Computed values

The reaction O-H* + SiMe(OMe)3 + H2O → O-SiMe(OMe)2* + MeOH + H2O (first ligand exchange) on α-cristobalite SiO2(101) with 4.9 single silanols per nm² (1.63 nm² cell) was studied in HSE06-D3(BJ)//r2SCAN+rVV10 with a CCSD(T) cluster correction (remark: r2SCAN+rVV10 missed its lab check on barriers), where its E_act (adsorbed reactants → TS) equals 1.47 eV, its energy of the activated complex with the isolated reactants taken as zero equals -0.35 eV, its ΔE‡_rev (adsorbed products → TS) equals 1.43 eV and its overall energy barrier including desorption (largest rise from any state to a subsequent one) equals 1.47 eV.

Within DFT (LDA), the polar orthorhombic Pca21 phase of HfO2 with sulfur on 3.12% of the anion sites (stress-free conditions, Hf32O62S2 computational cell, concerted polarization reversal of the whole cell via the tetragonal state) (remark: not checked against measurements; the tetragonal structure is distorted) is found to have an activation barrier for ferroelectric switching of 106.2 meV per formula unit, an energy of the switched state referenced to the as-built state, dopants staying on the same sites of 0.0 meV per formula unit and a ½ΔP on switching, c-axis component of 62.0 μC/cm2.

Within harmonic transition-state theory on optB88-vdW//rev-vdW-DF2, the dissociation of Ru(cyclo[CCHCHCHCHCH])* into Ru* and cyclo[CCHCHCHCHCH]* on the Al/Ru-terminated RuAl(110) surface (remark: the same calculation in rev-vdW-DF2 missed its lab check on barriers; an adsorbate's ring lies on the surface, and has nearly left its metal; the saddle has no imaginary mode on a rigid slab) is found to have a log10 k_fwd (s⁻¹) at 200 °C of -1.9, a log10 k_fwd (s⁻¹) at 300 °C of 0.7 and a log10 k_fwd (s⁻¹) at 400 °C of 2.5.

Within optB88-vdW//rev-vdW-DF2, HCOOH(ads) → COOH(ads) + H(ads) on Ir(111) at a CO precoverage of 3.9 nm⁻² (slab cell with a surface area of 1.03 nm²) (remark: not checked against measurements) is found to have a surface reaction energy ΔE, each adsorbate in its own cell of -0.39 eV.